Computed values

Task: estimate the r2SCAN+rVV10 result for the reaction N-H* + AlH3(NMe3) → N-AlH2(NMe3)* + H2 (first ligand exchange) on β-Si3N4(0001) terminated with 6.0 NH2 and 6.0 NH groups per nm² (1.50 nm² supercell) (remark: charges from the smooth valence density).
Answer: q_Bader(reacting N) at the TS -1.88 e and q_Bader(reacting Al) at the TS 2.29 e

Task: estimate the r2SCAN+rVV10 result for the reaction InCH3(g) + H* → InH(CH3)* (insertion in a surface bond) at a surface N atom on H-covered AlN(000-1) surface (H on 75% of the outermost-layer atoms, 1.00 nm² cell) (remark: charges from the smooth valence density).
Answer: q_Bader(reacting N) at the TS -2.21 e, q_Bader(reacting H) at the TS -0.07 e and q_Bader(reacting In) at the TS 0.93 e